cobalt ferrite (Fd3̄m, cubic), +0.5% biaxial strain in the (001) plane by rigid-ion Morse (force field) => volume per atom 10 Å³/atom